DFT results

Compound; Case; Theory; Result
gaseous W(NtBu)2(NMe2)2; name: bis(tert-butylimido)bis(dimethylamido)tungsten (BTBMW); ωB97M-V without VV10//ωB97X-D3(BJ); electric dipole moment 0.26 D
an isolated pair of neutral P and Zn atoms; lowest electronic state found, positive if the Zn end is positive; scalar-relativistic r2SCAN; "electric dipole moment at an internuclear distance of 0.2 Å 0.23 D; electric dipole moment at an internuclear distance of 0.25 Å -0.01 D; electric dipole moment at an internuclear distance of 0.3 Å -3.30 D; electric dipole moment at an internuclear distance of 0.35 Å -2.21 D; electric dipole moment at an internuclear distance of 0.4 Å -2.18 D; electric dipole moment at an internuclear distance of 0.45 Å -0.71 D"